rock-salt YSb (space group Fm-3m) by MS2 → lattice constant a 6.174 Å; vs lab value: a = 6.165 Å (NaCl type)
hcp Ho by HSE06+D3 → lattice constant a 3.522 Å, lattice parameter c 5.627 Å; vs lab value: a = 3.583, c = 5.629 Å (hcp, 298 K)